Calculated properties

compound	system	functional	remark	⁵¹V isotropic HFCC [MHz]	axial anisotropy (A∥ − A_iso)/2 of the ⁵¹V hyperfine tensor [MHz]
4H-carborundum	defect pair of a phosphorus atom occupying a silicon lattice site and a vanadium atom occupying a silicon lattice site, 4H polytype, charge 0, spin 1, on the quasi-cubic site of Si and the quasi-cubic site of Si, about C1 symmetry, nucleus: V with 4 C at 2.01 to 2.06 Å, part of the defect and with the most spin	PBEsol on HSE06 geometries	transition-metal guests' couplings missed their lab check; the orbital term is left out, and may be large	-60.4	7.69